Task: estimate the r2SCAN on HSE06 geometries result for the complex formed by a Mg-for-Al substitution and a Ca-for-Al substitution in 2H-AlN (charge 0, spin 1, about Cs symmetry, nucleus: N with 3 Al at 1.92 to 1.94 Å and 1 Ca at 2.22 Å, with the most spin) (remark: the ground state is unsure; in a test radical the isotropic part was over 25% off the all-electron value).
Answer: isotropic ¹⁴N hyperfine coupling a 21.1 MHz and axial ¹⁴N hyperfine coupling b (A∥ = a + 2b) 16.6 MHz